binary-encounter-Bethe (BEB) theory on G0W0 levels//ωB97X-D3(BJ) predicts that gaseous Se(NH2)(OiPr) (name: amido(isopropoxo)selenium) (remark: not checked against measurements) has a total electron-impact ionization cross section at 10 eV of 0.295 Å², a total electron-impact ionization cross section at 12 eV of 1.03 Å², a total electron-impact ionization cross section at 15 eV of 2.82 Å², a total electron-impact ionization cross section at 20 eV of 6.61 Å², a total electron-impact ionization cross section at 30 eV of 12.1 Å² and a total electron-impact ionization cross section at 50 eV of 16.6 Å².
binary-encounter-Bethe (BEB) theory on G0W0 levels//ωB97X-D3(BJ) predicts that gaseous InHEt2 (name: diethylhydridoindium) (remark: not checked against measurements) has a total electron-impact ionization cross section at 10 eV of 0.281 Å², a total electron-impact ionization cross section at 12 eV of 0.970 Å², a total electron-impact ionization cross section at 15 eV of 2.89 Å², a total electron-impact ionization cross section at 20 eV of 6.88 Å², a total electron-impact ionization cross section at 30 eV of 12.4 Å² and a total electron-impact ionization cross section at 50 eV of 16.8 Å².
binary-encounter-Bethe (BEB) theory on G0W0 levels//ωB97X-D3(BJ) predicts that gaseous TiF2(OH) (name: difluoro(hydroxo)titanium) (remark: not checked against measurements) has a total electron-impact ionization cross section at 10 eV of 0.0419 Å², a total electron-impact ionization cross section at 12 eV of 0.126 Å², a total electron-impact ionization cross section at 15 eV of 0.474 Å², a total electron-impact ionization cross section at 20 eV of 1.94 Å², a total electron-impact ionization cross section at 30 eV of 4.24 Å² and a total electron-impact ionization cross section at 50 eV of 6.55 Å².
binary-encounter-Bethe (BEB) theory on G0W0 levels//ωB97X-D3(BJ) predicts that gaseous WCl2(OH) (name: dichloro(hydroxo)tungsten) (remark: not checked against measurements) has a total electron-impact ionization cross section at 10 eV of 0.313 Å², a total electron-impact ionization cross section at 12 eV of 0.782 Å², a total electron-impact ionization cross section at 15 eV of 2.70 Å², a total electron-impact ionization cross section at 20 eV of 6.12 Å², a total electron-impact ionization cross section at 30 eV of 10.5 Å² and a total electron-impact ionization cross section at 50 eV of 13.8 Å².
binary-encounter-Bethe (BEB) theory on G0W0 levels//ωB97X-D3(BJ) predicts that gaseous Ru(allyl)Br(CO)3 (name: (allyl)bromotricarbonylruthenium) (remark: not checked against measurements) has a total electron-impact ionization cross section at 10 eV of 0.439 Å², a total electron-impact ionization cross section at 12 eV of 2.14 Å², a total electron-impact ionization cross section at 15 eV of 4.98 Å², a total electron-impact ionization cross section at 20 eV of 10.3 Å², a total electron-impact ionization cross section at 30 eV of 18.6 Å² and a total electron-impact ionization cross section at 50 eV of 25.4 Å².
binary-encounter-Bethe (BEB) theory on G0W0 levels//ωB97X-D3(BJ) gives gaseous Ba(OH)2 (name: dihydroxobarium) (remark: not checked against measurements; too low, as an outer core shell is left out) a total electron-impact ionization cross section at 10 eV of 0.388 Å², a total electron-impact ionization cross section at 12 eV of 1.33 Å², a total electron-impact ionization cross section at 15 eV of 2.72 Å², a total electron-impact ionization cross section at 20 eV of 4.71 Å², a total electron-impact ionization cross section at 30 eV of 7.05 Å² and a total electron-impact ionization cross section at 50 eV of 8.89 Å².
binary-encounter-Bethe (BEB) theory on G0W0 levels//ωB97X-D3(BJ) predicts that gaseous Ru(C2H4)(CO)2 (name: dicarbonyl(ethylene)ruthenium) (remark: not checked against measurements) has a total electron-impact ionization cross section at 10 eV of 0.689 Å², a total electron-impact ionization cross section at 12 eV of 1.81 Å², a total electron-impact ionization cross section at 15 eV of 3.57 Å², a total electron-impact ionization cross section at 20 eV of 7.33 Å², a total electron-impact ionization cross section at 30 eV of 12.9 Å² and a total electron-impact ionization cross section at 50 eV of 17.4 Å².
binary-encounter-Bethe (BEB) theory on G0W0 levels//ωB97X-D3(BJ) predicts that gaseous ZnMe(StBu) (name: (tert-butanethiolato)(methyl)zinc) (remark: not checked against measurements) has a total electron-impact ionization cross section at 10 eV of 0.389 Å², a total electron-impact ionization cross section at 12 eV of 1.34 Å², a total electron-impact ionization cross section at 15 eV of 3.75 Å², a total electron-impact ionization cross section at 20 eV of 8.66 Å², a total electron-impact ionization cross section at 30 eV of 15.6 Å² and a total electron-impact ionization cross section at 50 eV of 21.0 Å².
binary-encounter-Bethe (BEB) theory on Hartree-Fock orbitals with an ωB97M-V threshold gives gaseous S3 (name: trisulfur) (remark: not checked against measurements) a total electron-impact ionization cross section at 10 eV of 0.140 Å², a total electron-impact ionization cross section at 12 eV of 1.26 Å² and a total electron-impact ionization cross section at 15 eV of 2.79 Å².
binary-encounter-Bethe (BEB) theory on G0W0 levels//ωB97X-D3(BJ) gives gaseous SnCl2(OMe2) (name: dichloro(dimethyl ether)tin) (remark: not checked against measurements) a total electron-impact ionization cross section at 10 eV of 0.139 Å², a total electron-impact ionization cross section at 12 eV of 1.03 Å², a total electron-impact ionization cross section at 15 eV of 3.58 Å², a total electron-impact ionization cross section at 20 eV of 8.02 Å², a total electron-impact ionization cross section at 30 eV of 14.0 Å² and a total electron-impact ionization cross section at 50 eV of 18.5 Å².
binary-encounter-Bethe (BEB) theory on Hartree-Fock orbitals with an ωB97M-V threshold gives gaseous AuBr2 (name: gold dibromide) (remark: not checked against measurements) a total electron-impact ionization cross section at 10 eV of 0.0107 Å² and a total electron-impact ionization cross section at 12 eV of 0.366 Å².
binary-encounter-Bethe (BEB) theory on G0W0 levels//ωB97X-D3(BJ) predicts that gaseous GaI2 (name: gallium diiodide) (remark: not checked against measurements) has a total electron-impact ionization cross section at 10 eV of 0.266 Å², a total electron-impact ionization cross section at 12 eV of 2.02 Å², a total electron-impact ionization cross section at 15 eV of 4.91 Å², a total electron-impact ionization cross section at 20 eV of 8.54 Å², a total electron-impact ionization cross section at 30 eV of 12.5 Å² and a total electron-impact ionization cross section at 50 eV of 14.5 Å².
binary-encounter-Bethe (BEB) theory on G0W0 levels//ωB97X-D3(BJ) predicts that gaseous SiH3SiH (name: silylsilylene) (remark: not checked against measurements) has a total electron-impact ionization cross section at 10 eV of 0.301 Å², a total electron-impact ionization cross section at 12 eV of 1.02 Å², a total electron-impact ionization cross section at 15 eV of 2.67 Å², a total electron-impact ionization cross section at 20 eV of 5.19 Å², a total electron-impact ionization cross section at 30 eV of 8.14 Å² and a total electron-impact ionization cross section at 50 eV of 9.54 Å².
binary-encounter-Bethe (BEB) theory on G0W0 levels//ωB97X-D3(BJ) gives gaseous RuS2 (name: ruthenium disulfide) (remark: not checked against measurements; a ground state's spin is unsure) a total electron-impact ionization cross section at 10 eV of 0.382 Å², a total electron-impact ionization cross section at 12 eV of 1.55 Å², a total electron-impact ionization cross section at 15 eV of 3.92 Å², a total electron-impact ionization cross section at 20 eV of 7.10 Å², a total electron-impact ionization cross section at 30 eV of 11.0 Å² and a total electron-impact ionization cross section at 50 eV of 13.6 Å².
binary-encounter-Bethe (BEB) theory on G0W0 levels//ωB97X-D3(BJ) predicts that gaseous RuH(CO)2 (name: dicarbonylhydridoruthenium) (remark: not checked against measurements) has a total electron-impact ionization cross section at 10 eV of 0.575 Å², a total electron-impact ionization cross section at 12 eV of 1.48 Å², a total electron-impact ionization cross section at 15 eV of 2.90 Å², a total electron-impact ionization cross section at 20 eV of 5.52 Å², a total electron-impact ionization cross section at 30 eV of 9.36 Å² and a total electron-impact ionization cross section at 50 eV of 12.5 Å².
binary-encounter-Bethe (BEB) theory on G0W0 levels//ωB97X-D3(BJ) predicts that gaseous Rh(CO)(NO) (name: carbonyl(nitrosyl)rhodium) (remark: not checked against measurements) has a total electron-impact ionization cross section at 10 eV of 0.406 Å², a total electron-impact ionization cross section at 12 eV of 1.40 Å², a total electron-impact ionization cross section at 15 eV of 2.74 Å², a total electron-impact ionization cross section at 20 eV of 5.11 Å², a total electron-impact ionization cross section at 30 eV of 8.75 Å² and a total electron-impact ionization cross section at 50 eV of 11.9 Å².